| compound | space group | system | method | remark | result |
|---|---|---|---|---|---|
| EuMgH4 | Cmc21 | - | DFT-r2SCAN | - | mean on site force constant (Eu) 95 N/m; mean on site force constant (Mg) 126 N/m; mean on site force constant (H) 55 N/m |
| MgIn2HfO6 | R3 | - | DFT-r2SCAN | - | vibrational free energy (50 K) 63 meV/atom; vibrational free energy (100 K) 62 meV/atom; vibrational free energy (200 K) 53 meV/atom; vibrational free energy (298 K) 36 meV/atom; vibrational free energy (600 K) -51 meV/atom; vibrational free energy (1000 K) -223 meV/atom |
| KYTe2 | R-3m | p-type carriers | HSE06 with spin–orbit coupling | - | highest power factor over relaxation time (300 K) 3.6 ×10¹⁰ W/(m K² s); highest power factor over relaxation time (600 K) 9.6 ×10¹⁰ W/(m K² s); highest power factor over relaxation time (900 K) 16 ×10¹⁰ W/(m K² s) |
| Bi3CuS5 | C2/m | negative charge carriers (e⁻) | r2SCAN with spin–orbit coupling | The undoped crystal's own electrons and holes change the coefficient by 10 μV/K or more up to 10¹⁹ per cm³ at 300 K, up to 10²⁰ at 600 K and up to 10²⁰ at 900 K, and the second set's often at heavier doping and lower temperature too. Those values hang on the gap, and on giving electrons and holes the same relaxation time. r2SCAN usually makes a gap too narrow. HSE06 gives these bands a gap of 0.38 eV | Seebeck coefficient at 300 K (doping 1e+18 per cm³) -74 μV/K; Seebeck coefficient at 300 K (doping 1e+19 per cm³) -169 μV/K; Seebeck coefficient at 300 K (doping 1e+20 per cm³) -86 μV/K; Seebeck coefficient at 300 K (doping 1e+21 per cm³) -20 μV/K |
| La3Pt2CuIn3 | P-62m | - | DFT-r2SCAN | - | superconducting gap 0.030 meV; London penetration depth 67 nm; coherence length 2300 nm; Sommerfeld coefficient with phonon enhancement 15 mJ/(K² mol of formula units); states of both spins at Fermi level 0.52 per eV per atom; plasma energy 3.5 eV |
| SrAlGeH | P3m1 | - | DFT-r2SCAN | - | rms displacement at 298 K (Sr, c) 0.103 Å; rms displacement at 298 K (Sr, perpendicular to c) 0.094 Å; rms displacement at 298 K (Al, c) 0.093 Å; rms displacement at 298 K (Al, perpendicular to c) 0.085 Å; rms displacement at 298 K (Ge, c) 0.112 Å; rms displacement at 298 K (Ge, perpendicular to c) 0.079 Å |
| NaZn(SO4)F | C2/c | - | DFT-r2SCAN | - | strongest infrared line 1099 cm-1; strongest infrared line's intensity 934 km/mol; total infrared intensity 3836 km/mol; highest polar longitudinal frequency 1193 cm-1 |
| Ag2Cu(NO3)4 | P-1 | - | r2SCAN and HSE06 | - | static dielectric constant 6.9 |
| Na2(NH3)3BC3N3 | Cmc21 | - | DFT-HSE06 | - | electronic permittivity 2.51; refractive index 1.58; birefringence 0.084; reflectance below the gap 0.051; electronic polarisability 18.5 Å³ per formula unit |
| InSnSe | P-3m1 | at 300 K | r2SCAN+rVV10 | - | median speed (heat carriers along the worst direction) 1.1 km/s; median lifetime (heat carriers along the worst direction) 97 ps |
| CaAl2SiO6 | Cc | at 300 K | DFT-r2SCAN | - | cubic forces at classical thermal displacements percent of harmonic 13; four phonon percent of heat carrying phonons scattering 4; tunnelling percent of conductivity 7 |
| Ba3SnP3 | P21/c | - | r2SCAN+rVV10 | - | vibrational free energy (50 K) 24 meV/atom; vibrational free energy (100 K) 18 meV/atom; vibrational free energy (200 K) -8 meV/atom; vibrational free energy (298 K) -44 meV/atom; vibrational free energy (600 K) -201 meV/atom; vibrational free energy (1000 K) -468 meV/atom |